Computed values

| Crystal | Case | Method | Remark | Average interatomic distance in the bonds that stretch [Å] |
|---|---|---|---|---|
| α-cristobalite SiO2(101) slab bearing 4.9 NH2 per square nanometer of surface | band of the Si-N stretch of NH2 bonded to Si (mixed with the motion of the slab's own bonds; 4 modes per cell) at the reacting site after the step N-H* + HfCl4 → N-HfCl3* + HCl, 1.6 nm² cell | PBEsol | one of several forms of this termination; the product may have lower forms | 1.715 |